Calculated properties

compound	system	method	remark	binding energy E_b of the iodine 3d5/2 level with respect to the Fermi energy after calibration to one experimental line [eV]
Ir(111), with a quarter layer of O in fcc hollows (2×2)	I atom (bonded to 3 Ir of the surface) of reacted SiH2I2 (split into HISi (on Ir and O), OH (with O from the slab, with no bond to the surface) and I (on Ir)), coverage 0.98 per nm²	r²SCAN ΔSCF on r²SCAN+rVV10 geometries	its lab check passed, but had no case like this; other products may be lower	619.36